Y₂Rh₃Ir [R3̄m, #166] was studied in r2SCAN meta-GGA, where its plasma frequency equals 3.36 eV, its rms Fermi velocity equals 4.05 ×10⁵ m/s, its resistivity times mean free path equals 18.3 ×10⁻¹⁶ Ω m², its lowest plasma frequency equals 3.32 eV, its highest plasma frequency equals 3.44 eV and its resistivity times mean free path along best axis equals 17.4 ×10⁻¹⁶ Ω m².
Within r2SCAN meta-GGA, BaIrZn₂In [P4/mmm, #123] is found to have a nearest neighbours (Ir–Zn) of 2.47 Å, a nearest neighbours (Ir–In) of 2.54 Å and a nearest neighbours (Ba–In) of 3.50 Å.
Within r2SCAN meta-GGA, Sc₆P₅Cl [C2/m, #12] is found to have a states at the Fermi level per eV per atom of its element (Sc 3d) of 0.51, a states at the Fermi level per eV per atom of its element (P 3p) of 0.058 and a states at the Fermi level per eV per atom of its element (Cl 3p) of 0.042.
Within r2SCAN meta-GGA, TiPd₂Au₃ [P2₁/m, #11] is found to have a unscreened plasma energy of free electrons of 3.02 eV, a least unscreened plasma energy over polarisations of 2.55 eV, a lowest plasmon of 21.71 eV, a sunlight absorbed by an opaque piece of 39 %, a daylight through a 10 nm film of 12 % and a width of hyperbolic range of 0.00 eV.
Mn₃SiC [Cmcm, #63] was studied in r2SCAN meta-GGA, where its nearest neighbours (Mn–C) equals 1.96 Å and its nearest neighbours (Mn–Si) equals 2.44 Å.
Within r2SCAN+rVV10, Cs₂AuBr₅ [I4mm, #107] is found to have a mean Bader charge (Cs) of 0.85 e, a mean Bader charge (Au) of 0.48 e and a mean Bader charge (Br) of -0.44 e.
Ba₂Mg₇H₁₈ [P1̄, #2] was studied in r2SCAN meta-GGA, where its mean Bader charge (Ba) equals 1.49 e, its mean Bader charge (Mg) equals 1.67 e and its mean Bader charge (H) equals -0.81 e.
Th(SO₄)(TeO₃) [P2₁/c, #14] was studied in r2SCAN+rVV10, where its hole density of states mass equals 12 m_e, its effective density of valence states at 300 K equals 1.1e+21 per cm³ and its distance to the next valence band equals 0.00 eV.